Computed values

When a surface N atom (bonded to 2 H, and to C of the adsorbate; accepting an H bond from N, donating an H bond to N; 1.8 Å above the adsorbate-free surface's top heavy atom) beside reacted CO2 (turned into CH2NO2 (with NH2 from the slab, on Al)) on NH<sub>2</sub>-terminated AlN(0001) with NH<sub>3</sub> replacing NH<sub>2</sub> on one in four of the top Al atoms (adsorbed at an areal density of 1.00/nm²) is calculated with r2SCAN on r2SCAN+rVV10 geometries (remark: the slab has an unscreened polarization field; other products may be lower), the Bader charge of N (ground state) is -1.39 e and the Bader charge of N (with the core hole, counting its charge) is -1.29 e.

We ran r2SCAN on r2SCAN+rVV10 geometries on an N atom (bonded to 2 C) of intact adsorbed 1,2,4-triazole on hydroxyl-covered monoclinic ZrO<sub>2</sub>(-111) with a bridging OH density of 4.5 × 10¹⁴ cm⁻² (adsorbed at an areal density of 0.75/nm²) and found that its Bader charge of N (ground state) is -1.25 e, its Bader charge of N (with the core hole, counting its charge) is -1.10 e and its adsorbate's gain of Bader electrons with the core hole (which overstates the charge transfer) is 0.11.

When an N atom (in a molecule with no bond to the surface; bonded to 2 H and C; accepting an H bond from O, donating 2 H bonds to O) of intact adsorbed (3-aminopropyl)triethoxysilane on α-cristobalite SiO<sub>2</sub>(101) slab terminated by 2.4 Me3SiO and 2.4 OH groups per nm² of surface (adsorbed at an areal density of 0.61/nm²) is calculated with r2SCAN on r2SCAN+rVV10 geometries (remark: one of several forms of this termination), the Bader charge of N (ground state) is -1.21 e, the Bader charge of N (with the core hole, counting its charge) is -1.23 e and the adsorbate's gain of Bader electrons with the core hole (which overstates the charge transfer) is 0.15.

When an N atom (bonded to N) of intact adsorbed N2 on bare Co(0001) (coverage 1.19 per nm²) is calculated with r2SCAN on r2SCAN+rVV10 geometries, the Bader charge of N (ground state) is 0.31 e, the Bader charge of N (with the core hole, counting its charge) is -0.63 e, the local spin moment of N (ground state) is -0.09 μB, the local spin moment of N (with the core hole) is -0.21 μB and the adsorbate's gain of Bader electrons with the core hole (which overstates the charge transfer) is 1.00.

When an N atom (in C11H24N3Zr; bonded to 2 C and Zr) of reacted ZrCp(NMe2)3 (turned into C11H24N3Zr (with H from the slab, on Hf and O)) on hydroxyl-covered monoclinic HfO<sub>2</sub>(001) with a bridging OH density of 7.6 × 10¹⁴ cm⁻² (adsorbed at an areal density of 0.95/nm²) is calculated with r2SCAN on r2SCAN+rVV10 geometries (remark: other products may be lower), the Bader charge of N (ground state) is -1.29 e, the Bader charge of N (with the core hole, counting its charge) is -1.20 e and the adsorbate's gain of Bader electrons with the core hole (which overstates the charge transfer) is 0.22.

We ran r2SCAN on r2SCAN+rVV10 geometries on an N atom (in C8H19N2OW; bonded to C and W, and to Ga of the surface) of the adsorbed product of the step O-W(NtBu)2(NMe2)* + H2O → O-W(NtBu)2(OH)* + HNMe2 (earlier: W(NtBu)2(NMe2)2 binds at O-H and loses NMe2 as HNMe2) on a-InGaZnO<sub>4</sub> (6.9 OH/nm²) (adsorbed at an areal density of 0.86/nm²) (remark: one small patch, and a learned potential made the glass; the surface is metastable, as it has a lower form; the product may have lower forms) and found that its Bader charge of N (ground state) is -1.30 e, its Bader charge of N (with the core hole, counting its charge) is -1.19 e and its adsorbate's gain of Bader electrons with the core hole (which overstates the charge transfer) is 0.32.

We ran r2SCAN meta-GGA on K on Ga's site in wurtzite GaN in P63mc (charge -2) and found that its Bader charge of N (mean over 4 atoms 2.4 Å from the defect's centre) is -1.64 e, its Bader charge of Ga (mean over 11 atoms 3.2 Å from the defect's centre) is 1.61 e and its Bader charge of N (one atom 3.2 Å from the defect's centre) is -1.61 e.

We ran r2SCAN on r2SCAN+rVV10 geometries on an N atom (bonded to 2 H and C, and to Ti of the surface) of intact adsorbed MeNH2 on bare TiN(100) surface (adsorbed at an areal density of 0.86/nm²) and found that its Bader charge of N (ground state) is -1.24 e, its Bader charge of N (with the core hole, counting its charge) is -1.39 e and its adsorbate's gain of Bader electrons with the core hole (which overstates the charge transfer) is 0.73.

We ran r2SCAN on r2SCAN+rVV10 geometries on an N atom (bonded to 3 Si) of intact adsorbed trisilylamine on bare β-Si3N4(0001) (coverage 0.67 per nm²) (remark: the surface is metastable, as it has a lower form; at best metastable, as a reacted form is lower) and found that its Bader charge of N (ground state) is -2.28 e, its Bader charge of N (with the core hole, counting its charge) is -1.73 e and its adsorbate's gain of Bader electrons with the core hole (which overstates the charge transfer) is 0.30.